DFT results

Crystal, Space group, System, Method, Remark, Result
Ta2PtAl3, P63/mmc, -, HSE06, -, computed Eg 0.00 eV
PdPt₄Ti₅, "P4/mmm, tetragonal", "(110) surface plane, 5.9 Å thick film", HSE06, doubtful: it includes the strain energy of another functional's geometry, surface energy γ 2.09 J m-2